When CaGeTe2 (Pm) is calculated with HSE06, the calculated smallest direct gap is 1.342 eV.